Formula & Space group & System & Method & Result \\
\hline
Ga$_3$ZnPt$_4$Ge$_4$ & P$\bar{4}$3m, cubic & - & r2SCAN+SOC & density of states N(E) averaged over approximately E$_F$ ± 0.4 eV 0.330 states/eV per atom \\
HfNbN2 & P-6m2 & 1 + 1 superlattice & rVV10 & density of states N(E) averaged over approximately E$_F$ ± 0.4 eV 0.375 states/eV per atom \\
CuRh$_2$Zr$_3$ & P4/mmm, tetragonal & - & OFR2 & density of states N(E) averaged over approximately E$_F$ ± 0.4 eV 0.841 states/eV per atom \\
CrIrO$_4$ & Cmmm, orthorhombic & - & DFT-PBEsol & density of states N(E) averaged over approximately E$_F$ ± 0.4 eV 0.355 states/eV per atom; degree of spin polarisation around E$_F$ 28.41 %; frequency of the highest optical mode at Γ in the computed cell 731.8 cm⁻¹; largest local spin magnetic moment μ$_{spin}$ 1.763 Bohr magnetons \\